Simulation summary

We ran ωB97M-V/SMD//B3LYP-D4 on TS2 for F⁻-mediated Si–N bond cleavage of Si(NH$_{2}$)$_{2}$(OH)–NHSiH$_{3}$ in water, a cluster model of Si₃N₄ (no further explicit waters, etchant at 1 mol/L, associative path; at this point: Si-N breaks and H transfer) and found that its Si-N Wiberg bond order (bond to the leaving group) is 0.15, its intrinsic atomic orbital charge on the central Si is 1.86 e and its intrinsic atomic orbital charge on the leaving N is -1.24 e.